## Sr2NiO3Br (space group P4/nmm)
DFT-r2SCAN results
elastic constant C13: 17.71 GPa
elastic constant C33: 28.62 GPa
elastic constant C44: 18.05 GPa
largest spin moment on one atom: 0.938 μB
Poisson's ratio (Hill average): 0.204
longitudinal speed of sound in a polycrystal: 3.925 km/s

## Ag₈Pb (space group I4/mmm)
DFT-HSE06 results
calculated band gap: 0.0 eV